Computed values

Compound, Space group, Case, Functional, Remark, Density of states within about 0.4 eV of the Fermi level [states/eV per atom]
Sn1 V3, "P4/mmm, #123", "neutral vanadium-on-Sn antisite, 32-atom simulation cell", HISS, -, 0.542
Ag2 Ca4 Sr1, "P2_1/m, #11", -, r²SCAN, -, 0.800
Si3 Y1, "I4/mmm, #139", "Ti_{Y} center (17-fold site), site fraction 1/8", GGA-PBEsol, -, 0.415
SnGe4Si9, R3m, -, GFN1-xTB (tight binding), -, 0.116
A15 Cr3Ge, -, "Ni_{Ge} center, site fraction 1/8", OFR2, -, 0.776
Ir1 Na1 O6 Pb2, "R3, #146", "vanadium substitutional on Pb (site 1 of 2), site fraction 1/6", GGA-PBEsol, -, 0.428
C5 Nb1 Ta2 V2, "R-3m, #166", "neutral vanadium-on-Ta antisite, 40-atom simulation cell", r²SCAN+SOC, "doubtful: the cells may differ in a second way, such as a distortion that only some of them made, so their differences needn't come from the stated change", 0.402
GdFeO3-type lanthanum titanium trioxide, -, "Bi_{Ti} center, site fraction 1/8", GGA-PBEsol, -, 0.486